Crystal	Symmetry	System	Theory	Substitutional energy [eV]
Pt3S2Se4	P-3m1	Al substitutional on Pt (next to 6 Se), 1 in every 12 substituted	PBE+D3(BJ)	-1.14
BiSbSe2Te	-	P substitutional on Te in a sheet, 1 in every 7 substituted	GGA-PBEsol	1.24
GaAl2N3	R3	Fe substitutional on Ga (site 1 of 2), 1 in every 8 substituted	MACE-MPA-0 (machine-learned potential)	2.26
ZrAgCu4	F-43m	W substituting for Zr, 1 in 4	GGA-PBEsol	3.25